DFT results

Compound & Symmetry & System & Method & Remark & Result \\
\hline
a-InGaZnO$_4$ model prepared by cooling at 270 K/ps & - & O atom (neighbours Ga at 1.82 Å (which has 4 O), Zn at 1.92 Å (4 O), In at 2.06 Å (6 O); 2.37 Å from the defect) at interstitial H (charge 0; as H on metal; nearest metals Zn at 1.7 Å, Ga at 2.4 Å, Zn at 2.5 Å, Ga at 2.8 Å and In at 3.0 Å) & HSE06 on r²SCAN geometries & a learned potential made the glass; the structure isn't a minimum in HSE06; this form is never the stable one in HSE06 & s-projected atomic spin population (PAW sphere) 0.005 electrons; l = 1 projected spin population in the atom's PAW augmentation sphere 0.134 electrons \\
splitting of the Si(OH)F-Si bond by H2O at a (100)-type edge atom of a water-solvated ten-atom silicon cage with dangling bonds saturated by hydrogen & - & adduct-free direct route in pure H₂O, 3 explicit waters in addition to the reactants & r²SCAN-D4/SMD//B3LYP-D4 & this method missed its lab check & activation free energy at 25 °C (largest rise from the reactants or any earlier minimum) 68.3 kJ/mol; base-10 logarithm of the per-bond Eyring rate (s⁻¹) in neat water at 25 °C 0.8 \\
copper & Fm$\bar{3}$m & foreign W atom on the (111) crystal face, W_ad bound to the close-packed B-step with a triangular microfacet, one adatom per 7.6 Å step length, non-reconstructed (332) vicinal slab, 11.7 Å terraces & GGA-PBEsol & - & magnetic moment on the W atom 1.2 Bohr magnetons \\
RuF(CO)2⁺ formation from gas-phase RuF2(CO)2 (e⁻ + RuF2(CO)2 → RuF(CO)2⁺ + F + 2e⁻) & - & - & r²SCAN-D4//ωB97X-D3(BJ) & not checked against measurements; a ground state's spin is unsure & E$_{th}$ (thermochemical, 0 K) 12.75 eV \\
cyclo[CH(CH$_2$CH$_3$)CH$_2$CH$_2$CH$_2$CH$_2$]* on Ni-terminated δ-Ni$_2$Si(100) (b < a < c setting) & - & - & rev-vdW-DF2 & this method missed its lab check on binding energies & free energy of adsorption with harmonic vibrational contributions at 200 °C and 10 Pa 0.35 eV; free energy of adsorption with harmonic vibrational contributions at 300 °C and 10 Pa 0.61 eV; free energy of adsorption with harmonic vibrational contributions at 400 °C and 10 Pa 0.87 eV \\
aqueous Si(NH$_2$)$_3$-NHSi(CH$_3$)$_3$ + OH⁻ reaction (Si–N cleavage, SiCN cluster model) & - & associative pathway, 3 additional explicit waters, etchant concentration 1 mol/L & ωB97M-V/C-PCM//B3LYP-D4 & this method missed its lab check; in ωB97M-V/SMD it lies below a neighboring minimum, so is no barrier from that side & ΔG(separated reactants → Si-N cleavage TS3) at 25 °C 59.2 kJ/mol \\
CaAu$_2$ & Imma & r2SCAN-optimized geometry with lattice parameters a < b < c & HSE06 + Boltzmann transport with a constant mean free path & the same calculation in r2SCAN missed its lab check & ordinary R$_H$ at 295 K (H ∥ a, low-field limit, negative if electron-like) -6.90 ×10⁻¹⁰ m³/C; initial slope dρ_H/dB of the ordinary Hall resistivity for B ∥ b at 295 K (negative if electron-like) -2.77 ×10⁻¹⁰ m³/C; low-field ordinary Hall coefficient R$_H$ at 295 K for B ∥ c -3.84 ×10⁻¹⁰ m³/C; ordinary R$_H$ at 295 K (low-field limit, directional average, negative if electron-like) -4.50 ×10⁻¹⁰ m³/C \\
α-Al2O3 & R-3c & Mo on Al's site, neutral, 3 unpaired electrons, 1e20 defects/cm³, 300 K, relaxation-time approximation & HSE06 (partly with r²SCAN force constants) + T-matrix and Boltzmann transport & the same calculation in r2SCAN missed its lab check; leaves out scattering by the defect's spin or reorientation & frequency below which phonons carry 50% of the heat 4.1 THz; MFP at the 50% point of the phonon thermal conductivity accumulation function 45 nm \\
cobalt disilicide & Fm$\bar{3}$m & unsupported (110) film with a thickness of 1.13 nm, made, slab of 6 atomic layers, ordered F adlayer (5 atoms/nm²) on the top surface, 300 K, transport along [001] & RPBE on rescaled r²SCAN geometries & not checked against measurements & ballistic conductance per unit width 5.69 G₀/nm; ballistic conductance normalised to cross-sectional area 0.386 ×10¹⁵ S/m²; ballistic conductance per unit area relative to bulk 0.490; σ/σ$_{bulk}$ (same constant τ) 0.192; fraction of the adsorbate-free film's ballistic conductance along the same lattice direction 1.05 \\
Ru(0001) surface covered by disordered RuO$_2$ with 3.8 OH/nm² (Ru native-oxide model) & - & reaction OH* + aniline → NHPh* + H2O, cell footprint 1.57 nm², gas pressure set to 10 Pa & transition-state theory on r²SCAN+rVV10 & not checked against measurements; one patch of a glass that a learned potential made & Arrhenius desorption energy E$_{des}$ of the gaseous product, T = 250 °C 0.85 eV; log10 of the attempt frequency for desorption of the volatile product in s⁻¹ at 250 °C 17.0; log10 of the desorption rate constant of the gaseous product in s⁻¹ at 250 °C 8.8 \\
In-Ga-Zn oxide (amorphous, 1:1:4 metal atomic ratio) & - & Zn atom (bonded to 4 O; 2.58 Å from the defect) at interstitial H (charge -1; as a hydroxyl; nearest metals Ga at 2.4 Å, Zn at 2.5 Å, Zn at 2.6 Å, Ga at 2.8 Å and Ga at 3.0 Å) & LAK on r²SCAN geometries & such values missed their lab check; a learned potential made the glass; it may ionize in a larger cell; metals trap two of the electrons, and in HSE06 such forms are almost never as stable as charge +1 & ⁶⁷Zn quadrupole coupling constant (C_Q) 14.1 MHz \\
cubic BAs & F-43m & interstitial Al & r²SCAN & a lower state may be missing; the spin is unsure & number of singly occupied orbitals in the +3 charge state 0.0; number of singly occupied orbitals in the +2 charge state 1; number of singly occupied orbitals in the +1 charge state 0.0; Al site-projected magnetic moment inside the PAW augmentation sphere, defect charge +2 0.13 Bohr magnetons \\
silicon & Fd$\bar{3}$m & (111) coherent twin boundary, p-type, carrier concentration 10×10²⁰ cm⁻³ & LDA on r²SCAN geometries & not checked against measurements & fault energy per unit area 4.3 mJ/m² \\
gas-phase DI channel e⁻ + SiHCl$_3$ → 2e⁻ + SiHCl$_2$⁺ + Cl & - & - & ωB97M-V//ωB97X-D3(BJ) & not checked against measurements & E$_{th}$ (thermochemical, 0 K) 12.47 eV \\
surface-methylated a-SiO$_2$ mimicking SiOCH (per nm²: 2.8 Si-CH$_3$, 1.4 OH) with O-MoCl$_4$* grafted by reaction of MoCl$_5$ at O-H* (byproduct HCl) & - & H2 adsorbed, cell footprint 1.45 nm², gas pressure set to 10 Pa & transition-state theory on HSE06-D3(BJ)//r²SCAN+rVV10 & not checked against measurements; one patch of a glass that a learned potential made; the reference surface relaxed to a lower form; the slab may have a lower form & log₁₀ of the equilibrium fractional surface coverage of the undissociated molecule at 250 °C, reactions excluded -7.0 \\
amorphous WO3 with 4.1 OH per nm² (a model of tungsten's native oxide) & - & reaction O-H* + Hf(NMe2)4 → O-Hf(NMe2)3* + HNMe2 (Hf(NMe2)4 = tetrakis(dimethylamido)hafnium) at a full inhibitor layer of acetic acid (bound by AcOH + OH* → C2H3O2* + H2O; 3.4 per nm²), less one molecule per cell,, 1.46 nm² cell & rev-vdW-DF2//r²SCAN+rVV10 & not checked against measurements; its electronic state is in doubt; may be too low, as electrons probably enter the slab's coarsely sampled conduction band; one patch of a glass that a learned potential made & net reaction energy with reactants and products at infinite separation -1.19 eV \\
individual Co atom on the (0001) surface of Os & - & - & transition-state theory on r²SCAN+rVV10 & this method missed its lab check on barriers & single-path hopping rate in the most favourable direction at 25 °C 1.3e+08 s⁻¹; single-path hopping rate in the most favourable direction at 100 °C 9.9e+08 s⁻¹; single-path hopping rate in the most favourable direction at 250 °C 9.9e+09 s⁻¹; single-path hopping rate in the most favourable direction at 400 °C 3.6e+10 s⁻¹ \\
CuInP2S6-type monolayer of CuInP2S6 at the transition state of uniform reversal with its dipole opposite to the polar form's & - & the polar form is taken with its dipole pointing up, in an applied vertical field D/ε0, positive upward, atoms held fixed & GGA-PBEsol & not checked against measurements & energy relative to its polar form at -2 V/nm 200.94 meV per 10-atom cell; energy relative to its polar form at -1 V/nm 209.13 meV per 10-atom cell; energy relative to its polar form at -0.4 V/nm 214.11 meV per 10-atom cell; energy relative to its polar form at 0 V/nm 217.44 meV per 10-atom cell; energy relative to its polar form at 0.4 V/nm 220.80 meV per 10-atom cell; energy relative to its polar form at 1 V/nm 225.87 meV per 10-atom cell \\
Ti$_2$InC MAX phase & - & J ⟂ [$\bar{1}$2$\bar{1}$0] within the (10$\bar{1}$0) surface plane, single crystal, Fuchs-Sondheimer-type diffuse surfaces with p = 0 & r²SCAN + a Boltzmann size-effect model & not checked against measurements; its bulk resistivity comes from a calculation that missed its lab check & ρ$_{film}$ (5 nm, 295 K) 93.3 μΩ·cm; ρ$_{film}$ (10 nm, 295 K) 72.3 μΩ·cm; ρ$_{film}$ (20 nm, 295 K) 59.0 μΩ·cm \\
hydroxylated (111) surface of bixbyite-type In$_2$O$_3$, bearing 3.4 bridging OH groups per square nanometre & - & reaction O-GaMe2* + H2O → O-GaMe(OH)* + CH4 (co-reactant's ligand exchange; following O-H* + GaMe3 → O-GaMe2* + CH4; the grafted Ga is bonded to one O and one OH of the surface), 1.78 nm² slab cell & rev-vdW-DF2//r²SCAN+rVV10 & r2SCAN+rVV10 missed its lab check on barriers; the barrier may be largely the molecule's release from another site & barrier height referenced to the adsorbed state 1.21 eV; transition state energy with respect to the isolated reactants 0.27 eV; activation energy of the reverse reaction starting from an intermediate 0.92 eV; effective energy barrier including the desorption step (largest climb from any state to any later state) 1.28 eV \\
homogeneous gas reaction in which NbCl$_5$ and AlI$_3$ swap ligands to yield NbCl$_4$I and AlClI$_2$ & - & - & ωB97M-V//ωB97X-D3(BJ) & not checked against measurements & Δ$_r$H(298 K) -1.6 kJ/mol; ΔG$_{rxn}$ (100 °C, 1 bar) -9.1 kJ/mol; ΔG$_{rxn}$ (200 °C, 1 bar) -11.2 kJ/mol; ΔG$_{rxn}$ (300 °C, 1 bar) -13.4 kJ/mol; ΔG$_{rxn}$ (400 °C, 1 bar) -15.5 kJ/mol \\
(2×2)-O_fcc/Ir(111) at θ_O = 0.25 & - & surface Ir atom (bonded to 9 Ir, and to C of the adsorbate; 1.1 Å below the adsorbate-free surface's top heavy atom; one of 2 alike) beside reacted W(CO)6 (split into C4O4W (on Ir and O) and 2 × CO (on Ir)), adsorption density 0.98 nm⁻² & r²SCAN+rVV10 & other products may be lower & smallest bond length d(Ir–Ir) 2.71 Å; d$_{max}$(Ir–Ir) 2.84 Å; Ir–C(ads) bond length 1.84 Å \\
H$_2$S adsorbed on a bare TiC(100) slab & - & non-dissociative adsorption, θ = 0.82 nm⁻² & rev-vdW-DF2 & at best metastable, as a reacted form is lower in r2SCAN+rVV10 & shortest S_ads–Ti_surf bond distance 2.72 Å \\
second transition state in the aqueous cleavage of the Ge-H bond of GeH(GeH3)F-H (a cluster model of germanium) by water & - & 3 further explicit waters, in pure water, associative path; at this point: Ge-H breaks and 4 H transfers & ωB97M-V/SMD//B3LYP-D4 & - & Wiberg bond order between the central Ge and the leaving H 0.43; IAO net charge q(Ge) of the central atom 0.94 e; partial charge on the leaving hydrogen from intrinsic atomic orbital analysis -0.26 e \\
gas-phase DI channel e⁻ + IrF$_2$(NH$_2$) → 2e⁻ + IrF(NH$_2$)⁺ + F & - & - & ωB97M-V//ωB97X-D3(BJ) & not checked against measurements & E$_{th}$ (thermochemical, 0 K) 12.79 eV \\
vacant O site in amorphous Ga–Zn oxide (Ga:Zn = 1:1) & - & 162-atom model no. 1 & HSE & a learned potential made the glass; not checked against measurements & percolation barrier for migration, referenced to the deepest site, charge +2 1.86 eV \\
added Mo atom in a-SiO$_2$ & - & in the 0 charge state, mean over the most stable site of each cell & r²SCAN & this method missed its lab check; a learned potential made the glass & distance between Mo and the closest atom 1.97 Å \\
gas-phase dissociation ZnMe(NHtBu) → Zn(NHtBu) + CH3 & - & - & ωB97M-V//ωB97X-D3(BJ) & not checked against measurements & ΔE$_{diss}$(0 K) 3.29 eV \\
5-atom Mo cluster on the bare m-HfO$_2$($\bar{1}$11) surface & - & minimum-energy configuration found, non-reacted with the surface & GGA-PBEsol & the same calculation in r2SCAN+rVV10 missed its lab check; rests on an intact structure that is metastable against reacting with the surface & cluster binding energy per atom vs. separated adatoms on the surface (positive = bound) 3.23 eV \\
hydrogenated amorphous carbon (a-C:H) with 36% H (modelled as C96H54) & - & one He atom, at one cell's lowest site, centred 2.37 Å from the nearest atom of the undisturbed glass, closest contact He to H 2.40 Å & rev-vdW-DF2 on r²SCAN+rVV10 geometries & not checked against measurements; the glass is a bond-switching model & solution energy (relative to the free gas, negative if bound) 0.01 eV \\
non-crystalline Ga-Zn oxide of metal composition Ga:Zn = 1:5 & - & Zn atom (bonded to 4 O; 2.44 Å from the defect) at interstitial H (charge -1; as a hydroxyl; nearest metals Zn at 2.4 Å, Zn at 2.4 Å, Zn at 2.4 Å, Ga at 2.9 Å and Zn at 2.9 Å) & LAK on r²SCAN geometries & such values missed their lab check; a learned potential made the glass; metals trap two of the electrons, and in HSE06 such forms are almost never as stable as charge +1 & ⁶⁷Zn quadrupole coupling constant (C_Q) 17.2 MHz \\
thermal ALD of CoSi on Co/Si-terminated CoSi(100) from Co(acac)2, then SiCl4, then H2 & - & doses: 10 Pa for 2 s then 100 Pa for 10 s then 100 Pa for 10 s, with 5 s purges, acac: acetylacetonate & a mean-field microkinetic model on rev-vdW-DF2 (worse than guessing on published processes) & this model missed its lab check; growth from the precursor alone may be false; the model has no sink for the precursor's carbon, so any that stays limits growth; some by-products' volatility is assumed; by-products leave only because the model's crowding weakens their binding; self-limited growth, with solid SiC favoured; not yet steady & net areal density of Co atoms added per cycle at 300 °C 0.40 atoms/nm²; net areal density of Si atoms added per cycle at 300 °C 0.41 atoms/nm² \\